When neutral V_Se (site 5 of 7) in Mo4Se7Te [P3m1] (36-atom simulation cell) is calculated with DFT-LDA, the cell spin magnetic moment is 0.000 Bohr magnetons and the largest atomic spin magnetic moment is 0.000 Bohr magnetons.
When Ge_Al in cubic Laves phase CaAl2 (1 out of 16) is calculated with RPBE+D3, the energy of substitution is -0.17 eV.
When a 2D slab of 2H-SnS2 (2L) is calculated with PET-OMat-S+D3(BJ) (machine-learned potential), the cleaving energy is 0.32 J/m².
We ran PET-OMat-S+D3(BJ) (machine-learned potential) on Al substituting for Ge in GeSi3O8 [Cmmm] (1 in 4) and found that its energy of substitution is -2.54 eV.
We ran r2SCAN+D3(BJ) on a (001)-oriented surface of anhydrite (CaSO4) [Cmcm] (10.5 Å thick film) and found that its calculated direct band gap is 6.931 eV.
When In3P2As [P3m1] is calculated with DFT (PBE), the calculated energy gap between occupied and unoccupied states is 0.041 eV.
When Co2ZrSi2(100) surface [I4/mmm] (5.6 Å thick film) is calculated with DFT (PBEsol), the work function is 4.55 eV.
We ran DFT (PBE) on a slab cut parallel to the (111) plane of Fe3Pt (~9 Å thick, outermost Fe replaced by Ni) and found that its work function is 4.94 eV.
When a 2D slab of HfZrTiS6 [R3] (2L) is calculated with rev-vdW-DF2, the m_h* (harmonic average over directions) is 0.224 m0.
When chalcopyrite MgSnAs2(110) surface (6.5 Å thick film) is calculated with PET-OMat-S (machine-learned potential), the surface formation energy is 0.55 J/m².
When In3GaN4 [Pm] is calculated with PW91, the calculated energy gap between occupied and unoccupied states is 0.000 eV.
When a sheet of ScGaS3 [P3m1] (2 layers) is calculated with TPSS (remark: doubtful), the work function is 3.61 eV.
When Si(110) surface [C2/m] (H-capped slab of thickness 13.9 Å) is calculated with DFT-LDA, the calculated E_gap is 1.00 eV. Experiment gives bulk Si (cubic, Fd-3m) a band gap of 1.12 eV (298 K).
When Mg7CdZn2S6Se4 [P1] is calculated with DFT (PBEsol), the CBM effective mass is 0.20 m0.
When a 2D slab of MoSeTe [P63mc] (2L) is calculated with DFT-LDA (remark: doubtful), the EA is 5.01 eV.
We ran DFT (PBEsol) on neutral Al_In (site 1 of 2) in In2Ga3AlAs6 [Pm] (24-atom simulation cell) and found that its calculated largest E_g near the Fermi energy is 0.326 eV and its calculated energy gap between occupied and unoccupied states is 0.326 eV.
When ilmenite NiTiO3 is calculated with WC (remark: not the ground state), the largest atomic spin magnetic moment is 1.526 Bohr magnetons. Experiment gives it an ordered moment of 2.2 μB (trigonal, for Ni, 4.2 K).
We ran DFT-LDA on Cs2Ag2I3Cl3 [Fmm2] (remark: doubtful: the gap is so narrow that the bands may be inverted) and found that its m_h* (harmonic average over directions) is 0.265 m0.
When PbSi2Ge3(010) surface [Imm2] (6.1 Å thick film) is calculated with AM05 (remark: doubtful: it includes the strain energy of another functional's geometry), the surface formation energy is 0.92 J/m².
When N_O (site 2 of 2) in CrAlO2Cl2 [Pmm2] (with 25% nitrogen) is calculated with PBE0, the calculated energy gap between occupied and unoccupied states is 2.212 eV, the cell spin magnetic moment is 5 Bohr magnetons and the largest atomic spin magnetic moment is 2.724 Bohr magnetons.
When ThCr2Si2-type BaRu2As2 [I4/mmm] is calculated with DFT (PBEsol), the cell volume per atom is 20.8 Å³/atom.
When O_N (next to 4 Ta and 2 W) in TaWN2 [Pmm2] (with 6.25% oxygen) is calculated with DFT (PBEsol), the density of states N(E) averaged over approximately E_F ± 0.4 eV is 0.389 states/eV per atom.
We ran HSE03 on a 2D slab of Zr2S2TeSe and found that its EA is 5.00 eV.
When NbWAlC [P-6m2] is calculated with SCAN, the density of states N(E) averaged over approximately E_F ± 0.4 eV is 0.429 states/eV per atom.